DFT results

GeSi5 [P2/c], (001) surface, 12.3 Å film, hydrogen-capped | hybrid DFT (HSE06) (remark: doubtful: the cells may differ in a second way, such as a distortion that only some of them made, so their differences needn't come from the stated change) | electron affinity: 3.64 eV
MgZn2S3 [Imm2], (010) surface, 5.8 Å film | OFR2 (remark: doubtful: the result may owe much to the strain of another method's geometry) | electron affinity: 3.51 eV
Mg2Cd3Te5 [Imm2], (100) surface, 6.9 Å film | TM | electron affinity: 3.43 eV
(100)-oriented orthorhombic In2PAs surface [Pmn21], 6.3 Å thick | DFT (r2SCAN) | electron affinity: 4.43 eV
BaCaAsF, (101)-cut slab, ≈8-Å-thick layer with the outermost Ca substituted by Zn, indices in the ordered crystal's lattice basis | DFT-PBEsol | electron affinity: 3.14 eV
(010)-oriented monoclinic LaCO surface [C2/m], 7.9 Å thick | DFT (r2SCAN) | electron affinity: 1.51 eV
(010)-oriented monoclinic PbCd2SeTe2 surface [Cm], 4.5 Å thick | DFT (LDA) | electron affinity: 3.74 eV
monoclinic RuSe2 (ruthenium diselenide) [C2/m], atomically thin sheet, 2L | SG4 | electron affinity: 4.33 eV
Pb2CdO2I2, atomically thin sheet | MS-PBEl | electron affinity: 2.88 eV
Sc2O2ClBr, atomically thin sheet | DFT-PBEsol (remark: doubtful) | electron affinity: 4.09 eV
In4Se3S [P2/m], sheet, 1 layer | rVV10 (remark: doubtful) | electron affinity: 4.85 eV
orthorhombic indium vanadium oxide (In2VO5) [Cmcm], (001) surface plane, 5.1 Å thick | hybrid DFT (HSE06) (remark: doubtful) | electron affinity: 3.13 eV